Simulation summary

As substituting for Sn (next to 6 Nb and 6 Sn) in Nb3TiC2Sn2 (P3m1) (1 in 8) was studied in rev-vdW-DF2 (remark: doubtful: it includes the strain energy of another functional's geometry), where its substitutional energy equals -0.43 eV.